MoGa3 [P42/mnm], neutral V_Ga (3-fold site), 32-atom supercell, Ga-rich conditions by r2SCAN+rVV10 → E_form 2.57 eV
La3CoGaS7 [P63], neutral Cu_i, 24-atom supercell, referenced to the pure elements by r²SCAN → E_form 0.33 eV
Sr2Pd3AsP2 [Immm], neutral As interstitial, 32-atom cell, from the pure elements by rev-vdW-DF2 (remark: doubtful: it includes the strain energy of another functional's geometry) → E_form 2.12 eV
KTlAu2Te2 [P-3m1], neutral K_i, 24-atom supercell, referenced to the pure elements by AM05 (remark: doubtful: it includes the strain energy of another functional's geometry) → E_form 0.27 eV
TaRu2Pt [P4/mmm], neutral V_Pt, 32-atom supercell, referenced to the pure elements by HSE (remark: doubtful: it includes the strain energy of another functional's geometry) → E_form 4.80 eV
ordered AlP0.2Sb0.8 [I-4], neutral V_P, 40-atom supercell, referenced to the pure elements by vdW-DF-cx (remark: doubtful: it includes the strain energy of another functional's geometry) → E_form 3.68 eV
Fr3TeSe [P3], neutral V_Fr (site 2 of 2), 30-atom supercell, referenced to the pure elements by GGA-PBEsol → E_form 2.26 eV
ordered Zr2Ge0.5Si0.5 [P4/mcc], neutral H_i, 24-atom supercell, referenced to the pure elements by r²SCAN → E_form -1.01 eV
LaRu2In2B [P4/mmm], neutral He interstitial, 24-atom cell, from the pure elements by r²SCAN → E_form 1.86 eV
TlGaO2 [Ima2], neutral Ga_i, 32-atom supercell, referenced to the pure elements by GGA-PBEsol → E_form 2.53 eV
CsZnAs [P-6m2], neutral As_i, 36-atom supercell, referenced to the pure elements by HSE (remark: doubtful: it includes the strain energy of another functional's geometry) → E_form 1.67 eV
Ta2Ru5Al3 [P-1], neutral Al_Ru (site 2 of 3), 30-atom supercell, referenced to the pure elements by SG4 (remark: doubtful: it includes the strain energy of another functional's geometry) → E_form 0.81 eV